DFT results

r²SCAN run on Ti2Co2Pt2ZnAl (P-4m2, No. 115) finished: average Bader charge of Ti = 1.51 e, average Bader charge of Co = -0.38 e, average Bader charge of Pt = -2.22 e, average Bader charge of Zn = 0.26 e, average Bader charge of Al = 1.90 e
HSE06 run on Cs2LiCrH6 (P-3m1) finished: computed min. direct gap = 4.80 eV
r²SCAN run on TaW5Mo3 (P-1) finished: average QTAIM atomic volume of Ta = 14.4 Å³, average QTAIM atomic volume of W = 16.8 Å³, average QTAIM atomic volume of Mo = 15.3 Å³
HSE06 run on C15H20Cl2N2Ru (P-1, No. 2) finished: computed band gap = 3.59 eV
r²SCAN run on La2ScCu2 (P4/mbm, No. 127) finished: small-sphere absorption in water over the 400–700 nm range = 24 μm²/μm³, small-sphere absorption in water over the 700–1350 nm range = 4.1 μm²/μm³
r²SCAN run on TaW3Mo8 (Cmmm, No. 65) finished: L* value = 81, CIELAB a* = 2, yellowness (b*) = -1, C* (CIELAB color) = 2
HSE06 run on RhSnF6 (P-1, No. 2) finished: computed min. direct gap = 3.07 eV
r2SCAN+rVV10 run on NaBiGeS3 (P21/m, No. 11) finished: electron effective mass parallel to the layers = 0.34 m0, n-type DOS effective mass = 0.94 m0, effective density of states for electrons at T = 300 K = 2.3e+19 cm^-3, energy offset of the second conduction band from the first = 0.20 eV, hole effective mass mp* = 0.81 m0, in-plane mh* = 0.69 m0